Simulation summary

Compound & Space group & System & Functional & Remark & Highest phonon wavenumber at q = 0 (without LO–TO splitting) [cm^-1] \\
\hline
tetragonal ordered In$_{0.8}$Al$_{0.2}$Sb & I$\bar{4}$m2 & - & DFT-PBEsol & without LO-TO splitting & 300 \\
tetragonal Hf$_{4}$Ni & I4/m & at 6 GPa & DFT (r2SCAN) & without LO-TO splitting & 162 \\